Simulation summary

Calculations on CoPtGe2 (Pmn21) with r2SCAN+rVV10 (remark: doubtful) yield a density of states within about 0.2 eV of the Fermi energy of 0.206 states/eV per atom. Calculations on a MgLu(11-20) slab (P-6m2) (9.8 Å film) with DFT (PBEsol) yield a density of states within about 0.2 eV of the Fermi energy of 1.382 states/eV per atom. Calculations on a HfTiN(100) slab (Cmmm) (13.9 Å film) with revPBE yield a density of states within about 0.2 eV of the Fermi energy of 0.582 states/eV per atom. With RPBE, we obtain for the (111) surface of Li3As (Pm-3m) (9.1 Å film) a density of states within about 0.2 eV of the Fermi energy of 0.400 states/eV per atom. Calculations on a B27 titanium monosilicide(010) slab (9.1 Å film) with r2SCAN meta-GGA yield a density of states within about 0.2 eV of the Fermi energy of 0.510 states/eV per atom. Calculations on a FePdNi(010) slab (Imm2) (3.5 Å film) with DFT (PBEsol) yield a density of states within about 0.2 eV of the Fermi energy of 1.321 states/eV per atom, a degree of spin polarisation around EF of -76.26 % and a highest spin moment of any atom of 3.034 μB. With DFT (PBEsol), we obtain for ZrTi2N3 (P-3m1) a density of states within about 0.2 eV of the Fermi energy of 0.355 states/eV per atom. Calculations on a MoRuN2(11-20) slab (P63/mmc) (4.3 Å film) with DFT (PBE) yield a density of states within about 0.2 eV of the Fermi energy of 0.813 states/eV per atom. With r2SCAN+rVV10, we obtain for ReSTe (R3m) a density of states within about 0.2 eV of the Fermi energy of 0.765 states/eV per atom and a mean magnitude of the group velocity on the Fermi surface of 3.052 10⁵ m/s. Calculations on an AuCu3Sn4(10-10) slab (P-3m1) (11.0 Å film) with PBE+D3(BJ) yield a density of states within about 0.2 eV of the Fermi energy of 0.471 states/eV per atom. Calculations on a rock-salt titanium(IV) carbide(110) slab (Fm-3m) (6.1 Å film) with vdW-DF2 yield a density of states within about 0.2 eV of the Fermi energy of 0.241 states/eV per atom. With r2SCAN meta-GGA, we obtain for a HfTiGe2Si2(110) slab (F222) (8.6 Å film) a density of states within about 0.2 eV of the Fermi energy of 0.509 states/eV per atom. With DFT-LDA, we obtain for FeB4 (Pnnm) a density of states within about 0.2 eV of the Fermi energy of 0.339 states/eV per atom. With r2SCAN meta-GGA, we obtain for a rutile-type ruthenium oxide(001) slab (10.8 Å film) a density of states within about 0.2 eV of the Fermi energy of 0.417 states/eV per atom. Calculations on Ge3C (R3m) with DFT (PBE) yield a density of states within about 0.2 eV of the Fermi energy of 0.139 states/eV per atom. With DFT (PBE), we obtain for a (111) thin film of nickel (about 10 Å thick) a density of states within about 0.2 eV of the Fermi energy of 1.709 states/eV per atom, a degree of spin polarisation around EF of -80.51 % and a highest spin moment of any atom of 0.713 μB.